DFT results

With rSCAN, we obtain for Ba2Zn3 (space group No. 164) (remark: doubtful: it includes the strain energy of another functional's geometry) an energy of formation of -0.17 eV per atom.
Calculations on Rb2InBiI6 (space group No. 148) with PET-MAD-S 1.6+D3(BJ) (machine-learned potential) (remark: without LO-TO splitting) yield a top optical phonon of 117 cm⁻¹.
Calculations on SrPbSO6 (space group No. 149) with DFT-PBEsol yield an elastic constant C33 of 109.8 GPa, an elastic constant C44 of 36.84 GPa, a Poisson's ratio (Hill average) of 0.316, a longitudinal speed of sound in a polycrystal of 5.129 km/s, a transverse speed of sound in a polycrystal of 2.660 km/s and an elastic Debye temperature of 373.4 K.
Calculations on Ta3TiMo2 (space group No. 123) with optB88-vdW yield a density of states within about 0.2 eV of the Fermi level of 1.171 states/eV per atom.